Calculated properties

formula & space group & case & functional & remark & net magnetic moment μ [Bohr magnetons per atom] \\
\hline
HfMnRhRu & P-42m & - & PBEsol & - & 1.05 \\
CuAu-I-type MnPt & - & - & LAK & doubtful: it relaxed to a cell whose proportions differ from the given one's by over 8% & 0.00 \\
Ag$_2$Ni$_7$ & P$\bar{6}$2m & in the Ni$_7$Cu$_2$ lattice & HSE06 & - & 0.63 \\
CaMn$_2$Sn$_2$ & I4/mmm & - & r²SCAN & not the ground state & 1.43 \\